| formula | space group | method | electrons per atom (filled shells, Ru 4d) | band centre from the Fermi level (filled shells, Ru 4d) [eV] | electrons per atom (filled shells, Ir 5d) | band centre from the Fermi level (filled shells, Ir 5d) [eV] | electrons per atom (filled shells, Ga 4s) | band centre from the Fermi level (filled shells, Ga 4s) [eV] |
|---|---|---|---|---|---|---|---|---|
| Ru4IrGa5 | P4/mmm | r2SCAN | 7.5 | -2.08 | 8.1 | -3.00 | 0.9 | -7.65 |